Calculated properties

low quartz (silicon(IV) oxide), N interstitial, charge -2, spin 1/2, about C1 symmetry, nucleus: O with 2 Si at 1.58 to 1.74 Å, 2.57 Å from the atom with the most spin by HSE06 (remark: this charge is never the stable one) => principal ¹⁷O hyperfine value (smallest in size) -0.53 MHz, principal ¹⁷O hyperfine value (middle in size) 3.43 MHz, principal ¹⁷O hyperfine value (largest in size) 3.53 MHz, core-polarization part of the isotropic ¹⁷O hyperfine coupling 0.70 MHz
theta-aluminum(III) oxide, N incorporated on the O sublattice, charge +2, spin 1/2, on the O site with 3 Al at a mean 1.83 Å, about C1 symmetry, nucleus: O with 3 Al at 1.76 to 1.87 Å, 2.56 Å from the atom with the most spin by HSE06 => principal ¹⁷O hyperfine value (smallest in size) -2.79 MHz, principal ¹⁷O hyperfine value (middle in size) -2.85 MHz, principal ¹⁷O hyperfine value (largest in size) -16.8 MHz, core-polarization part of the isotropic ¹⁷O hyperfine coupling 3.40 MHz
wurtzite ZnO [P63mc], Cu on Zn's site next to N on O's site, charge 0, spin 1, about C1 symmetry, nucleus: O with 3 Zn at 1.96 to 1.97 Å and 1 Cu at 2.02 Å, 2.02 Å from the atom with the most spin, mean of 2 alike by HSE06 => principal ¹⁷O hyperfine value (smallest in size) -3.22 MHz, principal ¹⁷O hyperfine value (middle in size) -4.57 MHz, principal ¹⁷O hyperfine value (largest in size) -17.6 MHz, core-polarization part of the isotropic ¹⁷O hyperfine coupling 3.75 MHz
monoclinic hafnium(IV) oxide, O vacancy adjacent to Sn incorporated on the Hf sublattice, charge -1, spin 1/2, on the O site with 3 Hf at a mean 2.08 Å, about C1 symmetry, nucleus: O with 3 Hf at 2.07 to 2.15 Å, 2.89 Å from the atom with the most spin by HSE06 => principal ¹⁷O hyperfine value (smallest in size) -20.2 MHz, principal ¹⁷O hyperfine value (middle in size) -20.3 MHz, principal ¹⁷O hyperfine value (largest in size) -28.1 MHz, core-polarization part of the isotropic ¹⁷O hyperfine coupling 1.64 MHz
monoclinic gallium sesquioxide, Co incorporated on the Ga sublattice, charge +1, spin 1/2, on the Ga site with 6 O at a mean 2.00 Å, about Cs symmetry, nucleus: O with 3 Ga at 1.91 to 2.10 Å and 1 Co at 1.95 Å, 1.95 Å from the atom with the most spin, mean of 2 alike by HSE06 => principal ¹⁷O hyperfine value (smallest in size) -4.20 MHz, principal ¹⁷O hyperfine value (middle in size) -6.89 MHz, principal ¹⁷O hyperfine value (largest in size) 10.8 MHz, core-polarization part of the isotropic ¹⁷O hyperfine coupling -4.62 MHz
ordered Hf₀.₅Zr₀.₅O₂ [No. 7], Zr vacancy, polar orthorhombic phase, Hf and Zr in alternate (001) planes, charge -3, spin 1/2, about C1 symmetry, nucleus: O with 2 Hf at 2.16 to 2.28 Å, 2 Zr at 2.17 to 2.28 Å and 1 O at 2.20 Å, 2.2 Å from the atom with the most spin by HSE06 (remark: this charge is never the stable one) => principal ¹⁷O hyperfine value (smallest in size) -24.1 MHz, principal ¹⁷O hyperfine value (middle in size) -24.2 MHz, principal ¹⁷O hyperfine value (largest in size) -111 MHz, core-polarization part of the isotropic ¹⁷O hyperfine coupling 24.3 MHz